compound, case, method, remark, result
oxygen vacancy with an added hydrogen atom near the interface of SiO₂ deposited on the polar faces of GaN, "1.2 Å into the amorphous SiO2 from interface 1, the Ga face, (0001), of GaN against SiO2", TASK, one site in one model; includes a wider rearrangement of the stack; the same calculation in HSE06 missed its lab check, Fermi level position above the GaN VBM where the stable charge state changes between +1 and -1 2.30 eV
interface-adjacent H interstitial in the HfO₂/GaN(0001) heterostructure, "5.1 Å into the GaN from interface 2, the N face, (000-1), of GaN against HfO2, bonded to 1 N at charge +1, bonded to 3 Ga at charge -1", TASK, one site in one model; the same calculation in HSE06 missed its lab check, Fermi level position above the GaN VBM where the stable charge state changes between +1 and -1 2.56 eV
single aluminum vacancy near the interface of fully strained Al₀.₂₅Ga₀.₇₅N on (0001)-oriented GaN, "1.6 Å into the Al0.25Ga0.75N from interface 1, the Ga face, (0001), of GaN against Al0.25Ga0.75N, at a site bonded to 4 N", r²SCAN, one site in one model; one charge is only metastable; the defect moves or rebonds away from this site; the same calculation in HSE06 missed its lab check, Fermi level position above the GaN VBM where the stable charge state changes between +4 and +3 -0.30 eV
N-vacancy–2H complex near the interface of a Si₃N₄ overlayer on the polar GaN faces, "1.5 Å into the amorphous Si3N4 from interface 1, the Ga face, (0001), of GaN against Si3N4", r²SCAN, one site in one model; the same calculation in HSE06 missed its lab check, Fermi level position above the GaN VBM where the stable charge state changes between +1 and -1 2.17 eV